| crystal | case | functional | remark | shortest bond length N-Si [Å] | longest bond length N-Si [Å] | bond length N-Ta (to the adsorbate) [Å] |
|---|---|---|---|---|---|---|
| clean β-Si₃N₄(0001) surface | surface N atom (bonded to 2 Si, and to Ta of the adsorbate; 0.2 Å below the adsorbate-free surface's top heavy atom) beside intact adsorbed TaCl5, adsorbate coverage of 0.67 per nm² | r2SCAN+rVV10 | the surface is metastable, as it has a lower form; partly dissociated, with a bond stretched by over 18% | 1.76 | 1.79 | 1.96 |